Pd5GaSe (P4/mmm) / PET-MAD-S 1.6 (machine-learned potential) / mean atomic volume: 15.9 Å3/atom